Crystal & System & Method & Remark & Result \\
\hline
decomposition of N₂H₄* to NH₂NH* + H* on the (110) surface of molybdenum precovered with ethylbenzene at 1.7 molecules per square nanometer & 1.75 nm² cell, PhEt: ethylbenzene & rev-vdW-DF2 & this method missed its lab check on clean surfaces' barriers; the search may have missed a lower arrangement of the layer & activation barrier from the adsorbed reactant 0.44 eV; reverse activation barrier from the separately adsorbed products 1.89 eV \\
reaction Ru(chd)(CO)3* → Ru(CO)3* + chd* on Ru(0001) precovered with 5.0 O per nm² & 1.59 nm² cell, chd: 1,3-cyclohexadiene & RPBE//rev-vdW-DF2 & the path may rise further; only an estimate, as no saddle converged & activation barrier from the adsorbed reactant 2.31 eV \\